Simulation summary

## Nb2MoO3 (P4/mmm, no. 123)
r2SCAN+U results
density: 7.37 g/cm³
energy above competing phases: 285 meV/atom
states at Fermi level: 0.28 per eV per atom

## Ba2CuO3 (Cmcm, no. 63)
r2SCAN+U with independent particles and r2SCAN+U's gap results
spread of the onset of absorption between polarisations: 0.76 eV
electronic permittivity by independent particles: 5.38
absorption coefficient at 589 nm: 21.17 per μm

## Co3BeSi4 (R-3m)
PBEsol results
density: 5.40 g/cm³
energy above competing phases: 41 meV/atom
states at Fermi level: 0.44 per eV per atom

## LaB3O6 (P63), (21-30) surface
r2SCAN results
surface energy: 0.45 J/m2

## Mo3Sb4AsTe2(112) (I4/mmm, no. 139)
r2SCAN+rVV10 results
surface energy: 1.25 J/m2

## Ca3CdO4 (Pm-3m, no. 221), temperature: 300
r2SCAN results
lattice thermal conductivity along c at 300 K by the Boltzmann equation in r2SCAN: 12.40 W/(m K)

## Co2BC (Amm2, no. 38)
r2SCAN results
largest atomic moment: 1.32 μB
magnetisation: 0.00 T
size of the spin polarisation at Fermi level: 0.00 %
lead of parallel spins over the best other order: -45 meV per magnetic atom

## Ti3ON(10-11) (R-3, no. 148)
r2SCAN results
surface energy: 2.08 J/m2